Calculated properties

## SiH4(a) → SiH3(a) + H(a) on the Ir(211) surface with a preadsorbed fluorine density of 14.6 atoms/nm², surface cell area 1.09 nm²
optB88-vdW//rev-vdW-DF2 results
remark: the same calculation in rev-vdW-DF2 missed its lab check on clean surfaces' barriers; the layer rearranges into a lower form than its reference; it may split as it lands; the layer has a lower arrangement that the search missed; counts from the reactant's rearranged layer; the top may be too high, as its layer is in a higher form than the reactant's; the barrier may be too low, as DFT didn't follow the whole path
forward activation barrier from the adsorbed reactant: 0.98 eV